First-principles data

| Formula | Symmetry | Case | Method | Remark | Ionization potential (IP) [eV] |
|---|---|---|---|---|---|
| CsBH$_{4}$ | F-43m, No. 216 | (110) surface plane, 12.8 Å film | rev-vdW-DF2 | - | 6.3 |
| SrIn$_{2}$SnO$_{6}$ | R-3, No. 148 | (11-20) surface plane, 11.1 Å film | r2SCAN+rVV10 | - | 6.8 |
| BaN$_{6}$ | P2$_{1}$/m, No. 11 | (010) surface plane, 4.3 Å film | r2SCAN meta-GGA | - | 5.9 |
| Hf$_{3}$ZrSe$_{6}$Te$_{2}$ | Cm, No. 8 | 2D sheet, 1 layer | rVV10 | - | 5.1 |
| Mg2Zn3S5 | Imm2 | (100) surface, 5.8 Å film | r2SCAN+D4 | - | 6.3 |
| CdO | P6$_{3}$/mmc, No. 194 | (0001) surface plane, 11.8 Å film | r2SCAN meta-GGA | - | 5.3 |
| Rb2Li2PbO4 | C2/m | (010) surface, 3.4 Å film | DFT-LDA | - | 4.1 |
| SrPo | Fm-3m | (110) surface, 11.9 Å film | HSE06 hybrid DFT | - | 4.3 |
| Zr$_{3}$Se$_{4}$Te$_{2}$ | C2/m, No. 12 | 2D sheet, 1 layer | r2SCAN meta-GGA | - | 5.2 |
| BaLaNO | Pca2$_{1}$, No. 29 | (010) surface plane, 8.6 Å film | HSE06 hybrid DFT | - | 2.1 |
| CdHgOSe | Pca2$_{1}$, No. 29 | (100) surface plane, 16.7 Å film | r2SCAN+rVV10 | - | 5.6 |
| TiPtSe$_{4}$ | - | 2D sheet | vdW-DF-cx | - | 5.4 |
| K$_{2}$OsO$_{2}$Cl$_{4}$ | I4/mmm, No. 139 | (101) surface plane, 5.4 Å film | DFT (PBEsol) | - | 6.0 |
| CdIn$_{4}$P$_{4}$Se | R3m, No. 160 | (11-20) surface plane, 8.4 Å film | r2SCAN meta-GGA | - | 5.5 |
| Sn4GeSSe9 | Cm | sheet, 2 layers | r2SCAN+D3(BJ) | doubtful | 6.1 |
| NaAcTe2 | - | (11-20) film, about 9 Å thick ({110} on the underlying cubic axes), with Sb for the outermost Ac | DFT (PBEsol) | - | 5.1 |